{"formula": "BaO12Pb3V4", "sg": "R-3", "xc": "DFT-r2SCAN", "magnetic moment per atom [Bohr magnetons per atom]": 0.10}
{"formula": "CsMnP", "sg": "P4/nmm", "case": "spins alternating (100) planes", "xc": "DFT-PBEsol", "magnetic moment per atom [Bohr magnetons per atom]": 0.00}
{"formula": "AgCs5Se3", "sg": "P-62m", "xc": "DFT (LDA)", "calculated E_g [eV]": 0.67}
{"formula": "K2TaBiO6", "sg": "P4/mmm", "case": "at 4 GPa", "xc": "DFT-PBE", "remark": "doubtful", "density of states N(E) averaged over approximately E_F ± 0.2 eV [states/eV per atom]": 0.090}
{"formula": "CCrTaW", "sg": "P-3m1", "case": "under uniaxial strain of -2.4% in the [0001] direction", "xc": "DFT (LDA)", "density of states N(E) averaged over approximately E_F ± 0.2 eV [states/eV per atom]": 0.764, "E_strained − E_unstrained [meV/atom]": 8.471, "axial stress under uniaxial loading (tensile positive) [GPa]": -8.460}
{"formula": "N2OSi2", "sg": "Cmc21", "xc": "WC", "calculated min. direct gap [eV]": 4.993}
{"formula": "Co4MnNi3", "sg": "P-4m2", "case": "under uniaxial strain of -2% in the [001] direction", "xc": "DFT-PBEsol", "density of states N(E) averaged over approximately E_F ± 0.2 eV [states/eV per atom]": 1.087, "spin polarisation of the electronic states near the Fermi level [%]": -39.94, "largest local magnetic moment (spin contribution) [μ_B]": 2.904}
{"formula": "O9Sn2Sr3Zr", "sg": "Cmmm", "case": "(010)-plane biaxial strain: -2%", "xc": "PET-OMAD-S (machine-learned potential)", "volume [Å³/atom]": 13.3}
{"formula": "NiTa2", "sg": "Fm-3m", "xc": "DFT-PBEsol", "volumetric mass density [g/cc]": 13.74, "average distance from each atom to its closest neighbor [angstrom]": 2.546, "lattice parameter a [angstrom]": 5.880, "average Ta-site bond length (4 nearest neighbors) [angstrom]": 2.546}
{"formula": "Ag11CuSn4", "sg": "Pmm2", "case": "(001)-plane biaxial strain: -1.2%", "xc": "DFT-PBE", "calculated E_g [eV]": 0.00}
{"formula": "SnTe2", "sg": "Fd-3m", "case": "+3% biaxial strain in the (001) plane, other dimensions held", "xc": "DFT (LDA)", "average distance from each atom to its closest neighbor [angstrom]": 2.957, "shortest center-to-vertex distance in the Te coordination polyhedron [angstrom]": 2.957, "first-shell Te bond distance (max.) [angstrom]": 2.972}
{"formula": "L12 Pd3Sn", "sg": "Pm-3m", "case": "under uniaxial strain of +0.5% in the [111] direction", "xc": "MACE-MPA-0+D3(BJ) (machine-learned potential)", "wavenumber of the lowest-lying optical phonon at the Brillouin zone centre (negative if imaginary) [cm-1]": 115.5}
{"formula": "Be3Sn", "sg": "P-6m2", "xc": "DFT-PBEsol", "volumetric mass density [g/cc]": 4.297, "average distance from each atom to its closest neighbor [angstrom]": 2.392, "lattice parameter a [angstrom]": 2.942, "lattice parameter c [angstrom]": 7.515, "average Sn-site bond length (12 nearest neighbors) [angstrom]": 2.902}
{"formula": "C2Sc3Tl2V3", "sg": "P-4m2", "xc": "DFT (LDA)", "density of states N(E) averaged over approximately E_F ± 0.2 eV [states/eV per atom]": 0.618, "spin polarisation of the electronic states near the Fermi level [%]": -9.79, "largest local magnetic moment (spin contribution) [μ_B]": 1.155}
{"formula": "B2 TiCo", "sg": "Pm-3m", "xc": "LAK", "calculated E_g [eV]": 0.00, "measured": "band gap = 0 eV (a metal, no gap)"}
{"formula": "MgO6Sn2Zn", "sg": "R3", "xc": "DFT-PBEsol", "m_e* [m₀]": 0.23}
{"formula": "Pb2S2SeZn", "sg": "P-3m1", "xc": "WC", "remark": "doubtful", "density of states N(E) averaged over approximately E_F ± 0.2 eV [states/eV per atom]": 0.029}
{"formula": "SSe3SnTi", "case": "2D slab, uniaxial strain of +3% parallel to the shortest primitive vector", "xc": "DFT (LDA)", "WF [eV]": 5.93}
{"formula": "cubic perovskite BaH3Li", "xc": "DFT-PBEsol", "Poisson's ratio from the Hill-averaged bulk and shear moduli": 0.119, "v_L (polycrystal) [km s⁻¹]": 4.995, "shear sound speed (polycrystalline) [km s⁻¹]": 3.285, "Θ_D (elastic) [K]": 462.8}
{"formula": "CaCdHg6S8", "sg": "P-42m", "case": "pressurized to 4 GPa", "xc": "DFT-PBEsol", "calculated min. direct gap [eV]": 0.443}
{"formula": "SSe3Sn2", "case": "2D slab", "xc": "DFT (LDA)", "lattice parameter a [angstrom]": 7.449, "average distance from each atom to its closest neighbor [angstrom]": 2.631, "out-of-plane distance between the outermost atoms [angstrom]": 3.186}
{"formula": "Rb2AgTiF6", "sg": "Fm-3m", "xc": "DFT-PBEsol", "volume [Å³/atom]": 16.4}
{"formula": "Se4SnZr", "case": "2D slab, +2.4% in-plane biaxial strain", "xc": "DFT-PBEsol", "WF [eV]": 5.98}
{"formula": "Pb2SnTiO6", "sg": "Amm2", "case": "+0.5% biaxial strain in the (001) plane", "xc": "DFT-PBEsol", "first-shell Ti bond distance (max.) [angstrom]": 2.219, "strain component in the direction normal to (001) [%]": -0.737}
{"formula": "AlAs2Ga2P", "sg": "Cm", "case": "+2% biaxial strain in (001), no Poisson relaxation", "xc": "GFN1-xTB (tight binding)", "E_strained − E_unstrained [meV/atom]": 7.550, "mean in-plane stress (negative in compression) [GPa]": 2.577}
{"formula": "Br2F2PbSn", "sg": "P4mm", "xc": "DFT (LDA)", "volume [Å³/atom]": 20.3}
{"formula": "AuPt3", "sg": "Cmmm", "xc": "PET-OMAD-S (machine-learned potential)", "formation energy [eV atom⁻¹]": 0.04}
{"formula": "B2 CoFe", "xc": "DFT-PBE", "density of states N(E) averaged over approximately E_F ± 0.2 eV [states/eV per atom]": 0.691, "average v_F [10⁵ m/s]": 3.971, "spin polarisation of the electronic states near the Fermi level [%]": -54.46, "modulus of rigidity (Hill average) [GPa]": 93.54, "polycrystalline Young's modulus (Hill) [GPa]": 241.1, "elastic stiffness c11 [GPa]": 265.0}
{"formula": "O4Sn3Zn", "sg": "P4mm", "xc": "MACE-MPA-0+D3(BJ) (machine-learned potential)", "remark": "without LO-TO splitting", "highest phonon wavenumber at q = 0 (without LO–TO splitting) [cm-1]": 529}
{"formula": "zinc blende AlN", "case": "[111] axis strained by +2.4%, remaining dimensions unchanged", "xc": "MACE-MPA-0 (machine-learned potential)", "E_strained − E_unstrained [meV/atom]": 7.915, "axial stress under uniaxial loading (tensile positive) [GPa]": 9.792}
{"formula": "Cd3S2Se2Zn", "sg": "R3m", "case": "(11-20)-plane biaxial strain: -3%", "xc": "PET-OMat-S (machine-learned potential)", "volume [Å³/atom]": 25.6}
{"formula": "V2HfTa2C5", "sg": "Immm", "case": "+1.6% biaxial strain in the (010) plane, other dimensions held", "xc": "DFT-PBEsol", "E_strained − E_unstrained [meV/atom]": 11.77, "mean in-plane stress (negative in compression) [GPa]": 11.61}